Computed values

Hf3Zr3AlBi2 (space group P-62m) was studied in r2SCAN, where its imaginary part of the interband dielectric function at 0.5 eV equals 25, its imaginary part of the interband dielectric function at 0.75 eV equals 28, its imaginary part of the interband dielectric function at 1 eV equals 37, its imaginary part of the interband dielectric function at 1.25 eV equals 32, its imaginary part of the interband dielectric function at 1.5 eV equals 25 and its imaginary part of the interband dielectric function at 2 eV equals 25.
Ca2Cu4Si3P (space group P4mm) was studied in r2SCAN, where its imaginary part of the interband dielectric function at 0.5 eV equals 38, its imaginary part of the interband dielectric function at 0.75 eV equals 18, its imaginary part of the interband dielectric function at 1 eV equals 15, its imaginary part of the interband dielectric function at 1.25 eV equals 9.8, its imaginary part of the interband dielectric function at 1.5 eV equals 9.3 and its imaginary part of the interband dielectric function at 2 eV equals 13.
Within r2SCAN, Ca5CdPb3 (space group P6_3/mcm) is found to have an imaginary part of the interband dielectric function at 3 eV of 8.4 and an imaginary part of the interband dielectric function at 5 eV of 5.0.
Nb2Ru3Al (space group Cmmm) was studied in r2SCAN, where its imaginary part of the interband dielectric function at 0.5 eV equals 42, its imaginary part of the interband dielectric function at 0.75 eV equals 31, its imaginary part of the interband dielectric function at 1 eV equals 27, its imaginary part of the interband dielectric function at 1.25 eV equals 25, its imaginary part of the interband dielectric function at 1.5 eV equals 27 and its imaginary part of the interband dielectric function at 2 eV equals 25.